DFT results

Compound  Case  Theory  Remark  Activation barrier from the separately adsorbed reactants [eV]
reaction Mo(N(CH3)2)2* + H* → Mo(N(CH3)2)* + HN(CH3)2* on Si-terminated Mo3Si(110)  -  RPBE//rev-vdW-DF2  the saddle is only one stage's, and another may be higher; DFT didn't follow the whole path  0.85
elementary step CH₃N(CH)CH₃* + O* → CH₃N(C)CH₃* + OH* on W(110)  -  rev-vdW-DF2  this method missed its lab check  1.18
reaction NH* + O* → OH* + N* on Mo/Si-terminated tetragonal MoSi2(110)  -  rev-vdW-DF2  this method missed its lab check  1.20
Langmuir–Hinshelwood step cyclo[CCH(O)CH₂CHCHCH](a) + O(a) → cyclo[CCH(O)CHCHCHCH](a) + OH(a) over Ru(10-11)  -  optB88-vdW//rev-vdW-DF2  the same calculation in rev-vdW-DF2 missed its lab check; a much lower path may exist  1.63
the reaction AlI2* + CoCl2* → AlClI2* + CoCl* on Al/Co-terminated CoAl(110)  -  optB88-vdW//rev-vdW-DF2  the same calculation in rev-vdW-DF2 missed its lab check; a bond is so stretched that an adsorbate may be little more than its pieces; close to its periodic image, so may depend on the cell's size; only an estimate, as no saddle converged; further bonds break past the saddle; the top lies below the separated reactants or products  -0.15
reaction Ir(EtCp)* + O* → Ir* + cyclo[C(CH2CH3)(O)CHCHCHCH]* on Ir(211)  -  RPBE//rev-vdW-DF2  the saddle is only one stage's, and another may be higher; DFT didn't follow the whole path  3.28
reaction MoCp(CO)2(NO)* + O* → MoCp(CO)(NO)* + CO2* on Mo(110)  -  optB88-vdW//rev-vdW-DF2  the same calculation in rev-vdW-DF2 missed its lab check; only an estimate, as no saddle converged  2.26
the reaction Rh(C2H5)(PF3)2* + H* → Rh(PF3)2* + C2H6* on Rh(111)  -  r2SCAN+rVV10//rev-vdW-DF2  the same calculation in rev-vdW-DF2 missed its lab check; the slab's lower magnetic state isn't used  0.84
SiF_ads + H_ads → HF_ads + Si_ads on nickel-terminated δ-Ni₂Si(100) (lattice constants b < a < c)  -  r2SCAN+rVV10//rev-vdW-DF2  the same calculation in rev-vdW-DF2 missed its lab check  1.83
reaction Pt(acac)2* + H* → Pt(acac)* + Hacac* on Si-terminated PtSi(011) (axes b < a < c)  Hacac: acetylacetone (enol), acac: acetylacetonate  optB88-vdW//rev-vdW-DF2  the same calculation in rev-vdW-DF2 missed its lab check; a much lower path may exist; DFT didn't follow the whole path  1.33
H transfer from H₂O₂* to Me-amd* to form HMe-amd* and OOH* on Ni(111)  HMe-amd: N,N'-dimethylacetamidine, Me-amd: N,N'-dimethylacetamidinate  optB88-vdW//rev-vdW-DF2  the same calculation in rev-vdW-DF2 missed its lab check; a reactant or product has no intact minimum  0.03
the reaction IrH(CO)3* + H* → Ir(CO)3* + H2* on Al/Ir-terminated IrAl(110)  -  rev-vdW-DF2  this method missed its lab check; only an estimate, as no saddle converged  1.19